First-principles data

Sc_La (q = 0) in LaScAgGa (F-43m) (32-site supercell) was studied in rMS-RPBEl, where its density of states within about 0.4 eV of the Fermi energy equals 0.822 states/eV per atom. Within TASK, ZrTi₅C₆ (P-3m1) is found to have a density of states within about 0.4 eV of the Fermi energy of 0.124 states/eV per atom. Within PBEsol, Mg₂AuIn (P4/mmm) is found to have a density of states within about 0.4 eV of the Fermi energy of 0.348 states/eV per atom. Pd_Al (next to 8 Al and 4 Rh) in Rh₂Al₅ (P6₃/mmc) (substitution level 1/20) was studied in HSE06, where its density of states within about 0.4 eV of the Fermi energy equals 0.255 states/eV per atom. Within r2SCAN+SOC, Y2PdCu3Ga4 (P-4m2) is found to have a density of states within about 0.4 eV of the Fermi energy of 0.458 states/eV per atom. V_La (q = 0) in LaRuRhAs₂ (I-4m2) (25-site supercell) was studied in PBEsol, where its density of states within about 0.4 eV of the Fermi energy equals 0.530 states/eV per atom. Within r2SCAN, V_Ti (q = 0) (14-fold site) in Ti₃Fe₄Ga (P4/mmm) (32-site supercell) (remark: doubtful) is found to have a density of states within about 0.4 eV of the Fermi energy of 0.599 states/eV per atom, a spin polarisation near the Fermi level of -29.27 %, a net spin magnetization integrated over the cell of 5.938 μB and a maximum local spin moment of 2.101 μB. Hf₄SnC₂Bi (P-6m2) was studied in r2SCAN (remark: doubtful), where its density of states within about 0.4 eV of the Fermi energy equals 0.370 states/eV per atom. Within PBEsol, Nᵢ (q = 0) in RuRhCoAl (P3m1) (36-site supercell) is found to have a density of states within about 0.4 eV of the Fermi energy of 0.933 states/eV per atom, a spin polarisation near the Fermi level of -18.72 %, a net spin magnetization integrated over the cell of 18.42 μB and a maximum local spin moment of 1.799 μB. Within OFR2, Nb_Rh (q = 0) in Nb₆FeRh (Pm-3) (32-site supercell) is found to have a density of states within about 0.4 eV of the Fermi energy of 0.879 states/eV per atom. Nb_Hf in ordered Hf₀.₂₅Zr₀.₇₅N (P-6m2) (substitution level 1/4) was studied in r2SCAN+SOC, where its density of states within about 0.4 eV of the Fermi energy equals 0.272 states/eV per atom. Within r2SCAN-L, Al_Pt (q = 0) (next to 8 Al and 2 Ir) in IrPt₂CuAl₈ (C222) (36-site supercell) is found to have a density of states within about 0.4 eV of the Fermi energy of 0.405 states/eV per atom.